{"formula": "gaseous Zn(C2H5)2", "case": "at 10 Pa with 100 Pa N₂ as the bath gas", "xc": "unimolecular rate theory on ωB97M(2)//PBE0-D3(BJ)", "remark": "the same calculation in ωB97M-V missed its lab check on main-group rates; faster routes may be missing", "log10 of the total one-step unimolecular decomposition rate in s⁻¹ (100 °C)": -14.5, "log10 of the total one-step unimolecular decomposition rate in s⁻¹ (200 °C)": -8.7, "log10 of the total one-step unimolecular decomposition rate in s⁻¹ (300 °C)": -4.9, "log10 of the total one-step unimolecular decomposition rate in s⁻¹ (400 °C)": -2.1, "temperature at which the total one-step unimolecular decomposition rate reaches 0.01 s⁻¹ [°C]": 400}